First-principles data

We ran r²SCAN on the O-decorated V_N near the interface between Si3N4 and the polar Al0.25Ga0.75N surfaces (1.2 Å into amorphous Si3N4 from interface 1 (metal-polar Al0.25Ga0.75N(0001)/Si3N4)) (remark: one site in one model; shallow levels aren't counted) and found that its equilibrium defect charge state across the full band gap of Al0.25Ga0.75N is 1 e.